Computed values

When La8Sn4O3 (lanthanum tin oxide) [P4mm] is calculated with DFT-r2SCAN (remark: the magnetic order is undecided), the maximum local moment m_max is 0.07 μB, the saturation magnetization is 0.03 T and the absolute value of the spin polarization at E_F is 22 %.

When CoTb2GeO6 [P2_1/c] is calculated with r2SCAN+rVV10 (remark: 4f moments left out), the maximum local moment m_max is 2.54 μB, the saturation magnetization is 0.00 T and the ferromagnetic stabilization energy relative to the lowest competing magnetic order is -5 meV per magnetic atom.

When Ta2O3N [Pn-3m] is calculated with DFT-PBEsol, the maximum local moment m_max is 0.23 μB, the saturation magnetization is 0.17 T, the absolute value of the spin polarization at E_F is 74 % and the ferromagnetic stabilization energy relative to the lowest competing magnetic order is 11 meV per magnetic atom.

We ran r2SCAN+U on Ba3LaTi4O12 (barium lanthanum titanium oxide) [Im-3m] (remark: the magnetic order is undecided) and found that its maximum local moment m_max is 0.20 μB, its saturation magnetization is 0.05 T and its ferromagnetic stabilization energy relative to the lowest competing magnetic order is 4 meV per magnetic atom.

When Mg2MnTi3O8 (magnesium manganese titanium oxide) [R-3m] is calculated with DFT-r2SCAN (remark: the magnetic order is undecided), the maximum local moment m_max is 3.90 μB, the saturation magnetization is 0.23 T, the absolute value of the spin polarization at E_F is 100 % and the ferromagnetic stabilization energy relative to the lowest competing magnetic order is -20 meV per magnetic atom.

When RbGdTi2O6 (rubidium gadolinium titanium oxide) [Cmc2_1] is calculated with DFT-r2SCAN, the maximum local moment m_max is 6.88 μB, the saturation magnetization is 0.00 T and the ferromagnetic stabilization energy relative to the lowest competing magnetic order is -1 meV per magnetic atom.

We ran r2SCAN+rVV10 on Mn4Sb2S7 [P-1] and found that its maximum local moment m_max is 4.28 μB, its saturation magnetization is 0.00 T and its ferromagnetic stabilization energy relative to the lowest competing magnetic order is -72 meV per magnetic atom.

We ran DFT-r2SCAN on the Zr-Al compound Zr3Al2 [P4_2/mnm] (remark: the magnetic order is undecided) and found that its maximum local moment m_max is 0.09 μB, its saturation magnetization is 0.03 T, its absolute value of the spin polarization at E_F is 8 % and its ferromagnetic stabilization energy relative to the lowest competing magnetic order is 1 meV per magnetic atom.

When BiCoO5P [P2_1/c] is calculated with r2SCAN+U, the maximum local moment m_max is 2.61 μB, the saturation magnetization is 0.00 T and the ferromagnetic stabilization energy relative to the lowest competing magnetic order is -3 meV per magnetic atom.

We ran DFT-r2SCAN on the Fe-Ir compound FeIr [Pm-3m] and found that its maximum local moment m_max is 3.35 μB, its saturation magnetization is 0.00 T, its absolute value of the spin polarization at E_F is 0.00 % and its ferromagnetic stabilization energy relative to the lowest competing magnetic order is -137 meV per magnetic atom.

When NiV2O6 (nickel vanadium oxide) [C2/c] is calculated with r2SCAN+U (remark: the magnetic order is undecided), the maximum local moment m_max is 1.70 μB, the saturation magnetization is 0.20 T and the ferromagnetic stabilization energy relative to the lowest competing magnetic order is 0.0 meV per magnetic atom.

When YTi2O5 (yttrium titanium oxide) [Pmn2_1] is calculated with r2SCAN+U, the maximum local moment m_max is 0.59 μB and the saturation magnetization is 0.00 T.

We ran r2SCAN+U on Cr3Fe2Ag3Li4O16 [R3m] and found that its maximum local moment m_max is 3.75 μB, its saturation magnetization is 0.04 T, its absolute value of the spin polarization at E_F is 100 % and its ferromagnetic stabilization energy relative to the lowest competing magnetic order is -140 meV per magnetic atom.

We ran DFT-r2SCAN on 3R-TiLiS2 [R-3m] and found that its maximum local moment m_max is 0.76 μB, its saturation magnetization is 0.00 T, its absolute value of the spin polarization at E_F is 0.00 % and its ferromagnetic stabilization energy relative to the lowest competing magnetic order is -4 meV per magnetic atom.

We ran DFT-r2SCAN on Nb7O12F9 [R-3] (remark: the magnetic order is undecided) and found that its maximum local moment m_max is 0.31 μB, its saturation magnetization is 0.05 T and its absolute value of the spin polarization at E_F is 92 %.

When CoMn5S4 [Pmm2] is calculated with DFT-r2SCAN (remark: the magnetic order is undecided), the maximum local moment m_max is 4.15 μB, the saturation magnetization is 0.50 T, the absolute value of the spin polarization at E_F is 18 % and the ferromagnetic stabilization energy relative to the lowest competing magnetic order is -103 meV per magnetic atom.

When Ba3Sc2IrO9 (barium scandium iridium oxide) [P-3m1] is calculated with DFT-HSE06, the maximum local moment m_max is 1.22 μB, the saturation magnetization is 0.00 T and the ferromagnetic stabilization energy relative to the lowest competing magnetic order is -20 meV per magnetic atom.

When MoTl3BrF5 [Cm] is calculated with r2SCAN+U (remark: the magnetic order is undecided), the maximum local moment m_max is 1.69 μB, the saturation magnetization is 0.16 T and the ferromagnetic stabilization energy relative to the lowest competing magnetic order is 0.0 meV per magnetic atom.

We ran DFT-r2SCAN on Pt2AuO6 (platinum gold oxide) [Pnnm] and found that its maximum local moment m_max is 0.22 μB, its saturation magnetization is 0.00 T and its ferromagnetic stabilization energy relative to the lowest competing magnetic order is -19 meV per magnetic atom.

We ran r2SCAN+U on CoPtO3 (cobalt platinum oxide) [R-3] and found that its maximum local moment m_max is 2.55 μB, its saturation magnetization is 0.00 T and its ferromagnetic stabilization energy relative to the lowest competing magnetic order is -4.6 meV per magnetic atom.

We ran r2SCAN+U+rVV10 on NbMoF8 (niobium molybdenum fluoride) [Cmmm] and found that its maximum local moment m_max is 1.59 μB, its saturation magnetization is 0.00 T and its ferromagnetic stabilization energy relative to the lowest competing magnetic order is -7 meV per magnetic atom.

When La4Al3 [I4/mmm] is calculated with DFT-r2SCAN (remark: the magnetic order is undecided), the maximum local moment m_max is 0.17 μB, the saturation magnetization is 0.00 T, the absolute value of the spin polarization at E_F is 0.00 % and the ferromagnetic stabilization energy relative to the lowest competing magnetic order is -1 meV per magnetic atom.

When Cs5NiO6 [P1] is calculated with r2SCAN+U (remark: the magnetic order is undecided), the maximum local moment m_max is 0.84 μB, the saturation magnetization is 0.04 T and the ferromagnetic stabilization energy relative to the lowest competing magnetic order is 0.0 meV per magnetic atom.

When Ba2MoO4 (barium molybdenum oxide) [I4/mmm] is calculated with DFT-r2SCAN, the maximum local moment m_max is 0.91 μB, the saturation magnetization is 0.00 T, the absolute value of the spin polarization at E_F is 0.00 % and the ferromagnetic stabilization energy relative to the lowest competing magnetic order is -59 meV per magnetic atom.